{"compound": "platinum silicide", "space_group": "Pnma, orthorhombic", "system": "platinum vacancy", "method": "RPBE + dilute-defect thermodynamics", "remark": "not checked against measurements; the crystal distorts easily, so it may depend on the cell", "E_f,eff (low T, stoichiometric composition) [eV]": 0.29}
{"compound": "bixbyite yttria", "system": "nitrogen–fluorine defect pair (N_O–F_O), C1 geometry, q = 0", "method": "PBEsol at r2SCAN's lattice", "⟨d(N–Y)⟩ over 4 Y neighbors of the defect N [Å]": 2.241, "⟨d(F–Y)⟩ over 2 Y neighbors of the defect F [Å]": 2.342}
{"compound": "CH3CH2I(ads) → CH2CH2I(ads) + H(ads) on the Ni(111) surface", "method": "harmonic transition-state theory on optB88-vdW//rev-vdW-DF2", "remark": "the same calculation in rev-vdW-DF2 missed its lab check on barriers; further bonds break past the saddle", "log10(k_1/s⁻¹), forward step, T = 200 °C": 3.6, "log10(k_1/s⁻¹), forward step, T = 300 °C": 5.2, "log10(k_1/s⁻¹), forward step, T = 400 °C": 6.3, "300 °C reverse rate constant per site at unit coverages, log10(k/s⁻¹)": 12.1, "log10 of the reactive sticking probability at 300 °C": -1.5}
{"compound": "zincite (zinc(II) oxide)", "system": "copper in an interstitial position", "method": "r2SCAN with HSE06 band edges", "remark": "a lower state may be missing; such peaks were too low in GaN", "emission peak energy for radiative electron capture in charge state +2 [eV]": 1.09}
{"compound": "defective anatase TiO2 (16 f.u. cell, 4 Ti → Ta, 1 Ti vacancy)", "system": "most stable of the configurations tested, unstressed P-4m2 structure, axes as in ideal anatase with a ≤ b", "method": "r2SCAN+rVV10", "remark": "not checked against measurements; functionals disagree on whether it's polar; includes local shifts around the defects", "ionic polarization calculated from formal charges [μC cm⁻²]": 0.0}
{"compound": "wurtzite InN", "space_group": "P63mc", "system": "interstitial Fe", "method": "r2SCAN with HSE06 band edges", "remark": "an unsure finite-size correction; a lower state may be missing; less sure for a partly filled d or f shell; a charge may not be stable; this method missed its lab check", "ε(2+/3+) − E_v [eV]": 0.11, "E_c − ε(2+/3+) [eV]": 0.57}
{"compound": "ruthenium metal", "space_group": "Fm-3m, cubic", "system": "fluorine interstitial at a coherent twin boundary (CTB) lying on (111)", "method": "r²SCAN", "Bader charge of F at the lowest-energy site in the fault [e]": -0.70, "nearest-neighbor distance of F at the most stable fault site [Å]": 1.973, "Q_Bader(F), far from the fault [e]": -0.70, "nearest-neighbor distance of F far from the fault [Å]": 1.983, "defect relaxation volume away from the fault, in the bulk-like region [Å³]": 13.4}
{"compound": "clean (100) surface of TiN", "system": "surface Ti atom (bonded to 5 N, and to O of the adsorbate; 0.1 Å below the adsorbate-free surface's top heavy atom) beside intact adsorbed MeOH, adsorbate coverage of 0.86 per nm²", "method": "r2SCAN ΔSCF on r2SCAN+rVV10 geometries", "remark": "its lab check passed, but had no case like this", "Ti 2p3/2 binding energy shift relative to the substrate peak [eV]": 0.16, "initial-state term of ΔE_B(Ti 2p3/2) relative to the substrate line [eV]": 0.25, "Ti 2p3/2 XPS shift due to final-state effects, measured from the substrate's own peak [eV]": -0.09}